We ran r²SCAN+rVV10 on a neutral N atom on Si's site in clean silicon (001) 2×1 surface under an equibiaxial in-plane strain of +1.5% (2.44 nm² cell) (remark: includes a rearrangement of the surface) and found that its mean N–host bond length with N in the top atomic layer is 1.82 Å, its mean N–host bond length in the third atomic layer (between the dimer rows) is 1.84 Å, its d̄(N–host), third layer, under-row site is 1.96 Å, its average N bond length to host neighbours, layer 4 (between dimer rows) is 1.85 Å, its mean N–host bond length in the fourth atomic layer (under a dimer row) is 1.83 Å and its average bond length between a N atom in the sixth atomic layer and its host neighbors is 2.03 Å.